Calculated properties

We ran r2SCAN meta-GGA on the Hf_In–F_i pair in InGaZnO4 (space group No. 10) (Ga and Zn ordered in rows, charge 0, on the In site with 6 O at 2.17 to 2.23 Å, atom: O with 1 Zn at 2.03 Å, 2 In at 2.05 to 2.21 Å, 1 Hf at 2.12 Å and 1 F at 2.27 Å, 2.1 Å from the defect) and found that its Bader charge of O (ground state) is -1.28 e and its change in the Bader charge of O (from the perfect crystal) is 0.00 e.
When the reaction O-[C4H12NSi]* + Ti(NMe2)4 → O-Ti(NMe2)3* + [C4H12NSi]NMe2 (Ti(NMe2)4 = tetrakis(dimethylamido)titanium) at a full inhibitor layer of bis(dimethylamino)dimethylsilane (bound by SiMe2(NMe2)2 + H* → SiC4H12N* + C2H7N; 2.1 per nm²) on amorphous SiO2 with 4.1 OH per nm² (1.45 nm² cell) is calculated with HSE06-D3(BJ)//r2SCAN+rVV10 (remark: not checked against measurements; one patch of a glass that a learned potential made; the slab has a lower form), the reaction energy (from the separated reactants to the adsorbed products) is 0.71 eV and the reaction energy (from the separated reactants to the separated products) is -0.25 eV.